First-principles data

- LiPdTl2 (Fm-3m, No. 225): linear response in LDA maximum Stoner factor 0.23